NbO₄Ti in I4̄m2, at 7.5 GPa / DFT (PBE) / electronic density of states at the Fermi level N(E_F): 0.649 states/eV per atom
ordered AlP₀.₅As₀.₅ in P3m1 / HSE06 hybrid DFT / computed minimum direct band gap: 2.640 eV
GeBiSbTe4 in R3m, -1% biaxial strain in the (0001) plane / DFT (PBEsol) / out-of-plane strain ε_⊥ for the (0001) orientation: 1.154 %
Al₂BGaSb₄ in P3m1 / DFT (PBEsol) / volume per atom: 26.2 Å^3/atom